DFT results

When a Zn atom (bonded to 4 O; 2.24 Å from the defect) at an O vacancy (charge +2; the missing O was bonded to 1 Ga and 3 Zn; nearest metals Ga at 2.1 Å, Zn at 2.2 Å, Zn at 2.2 Å, Zn at 2.2 Å and Ga at 3.0 Å) in amorphous Ga-Zn mixed oxide with a molar Ga-to-Zn ratio of 1:1 is calculated with HSE06 on r2SCAN geometries (remark: such values missed their lab check; a learned potential made the glass; includes a lasting rearrangement of the glass), the electric quadrupole interaction constant C_Q(⁶⁷Zn) is -18.7 MHz.

When a Zn atom (bonded to 4 O; 3.87 Å from the defect) at an O vacancy (charge +2; the missing O was bonded to 1 In, 1 Ga and 2 Zn; nearest metals Zn at 2.1 Å, In at 2.2 Å, Zn at 2.3 Å, Ga at 2.6 Å and Ga at 3.6 Å) in non-crystalline InGaZnO4 formed by cooling at 3 kelvin per picosecond is calculated with DFT (r2SCAN) (remark: such values missed their lab check; a learned potential made the glass; includes a lasting rearrangement of the glass), the electric quadrupole interaction constant C_Q(⁶⁷Zn) is -20.1 MHz and the asymmetry ηQ of the quadrupole coupling tensor is 0.68.